First-principles data

| formula | symmetry | case | functional | remark | formation energy E_f [eV] |
|---|---|---|---|---|---|
| monoclinic SnSiGe2 | Pm, #6 | neutral V(Ge) (site 6 of 6), 24-atom cell, from the pure elements | DFT (PBEsol) | - | 1.46 |
| Pt2SSe2Te | Pm | neutral Se vacancy (site 1 of 2), 24-atom cell, from the pure elements | PET-OMat-S (machine-learned potential) | doubtful: it includes the strain energy of another functional's geometry | 1.67 |
| anti-ThCr2Si2-type La2BiO2 | - | neutral O(i), 25-atom cell, from the pure elements | DFT (PBEsol) | - | -2.62 |
| rhombohedral MgZnO2 | R-3m, #166 | neutral V(Mg), under -1.5% of biaxial strain in the (0001) plane ({111} on the underlying cubic axes), 28-atom cell, from the pure elements | DFT (PBEsol) | - | 7.10 |
| trigonal B2NP | P3m1, #156 | neutral P(B) (3-fold site), 36-atom cell, from the pure elements | revTPSS | doubtful: it includes the strain energy of another functional's geometry | 2.60 |
| orthorhombic BaSrF4 | Pmn21, #31 | neutral V(Sr), 24-atom cell, from the pure elements | SevenNet-l3i5 (machine-learned potential) | - | 12.37 |
| HgZnTe2 | R3m | neutral Zn vacancy, 28-atom cell, from the pure elements | PET-OMAD-S+D3(BJ) (machine-learned potential) | - | 1.58 |
| BN | P-6m2 | neutral N vacancy (site 1 of 2), 48-atom cell, N-rich | rVV10 | - | 7.76 |
| orthorhombic NaAlSi | Cmme, #67 | neutral Na(i), under -1% of biaxial strain in the (110) plane, 24-atom cell, from the pure elements | DFT (PBE) | - | 1.21 |
| tetragonal SnSSe | I41md, #109 | neutral Se(i), 24-atom cell, from the pure elements | r2SCAN+D3(BJ) | doubtful: it includes the strain energy of another functional's geometry | 1.56 |
| Sn2S3Te | P3m1 | neutral S vacancy (site 3 of 3), 24-atom cell, from the pure elements | r2SCAN meta-GGA | doubtful: it includes the strain energy of another functional's geometry | 1.08 |
| HfSi5N8 | I-4 | neutral N vacancy (next to 2 Si), 28-atom cell, from the pure elements | DFT (PBEsol) | - | 3.08 |
| monoclinic Mn5O8 | C2/m, #12 | neutral O(i), 26-atom cell, Mn-rich | r2SCAN meta-GGA | doubtful: it includes the strain energy of another functional's geometry | 5.40 |
| rhombohedral lead metagermanate | R3c, #161 | neutral Ge(Pb), 30-atom cell, from the pure elements | DFT (PBE) | - | 0.70 |
| trigonal Ba3ZrSn2O9 | P-3m1, #164 | neutral V(Ba) (site 2 of 2), 45-atom cell, from the pure elements | DFT (PBEsol) | - | 8.98 |
| rhombohedral Pt3NiAl4 | R3, #146 | neutral V(Ni), 32-atom cell, from the pure elements | r2SCAN meta-GGA | doubtful: it includes the strain energy of another functional's geometry | 1.10 |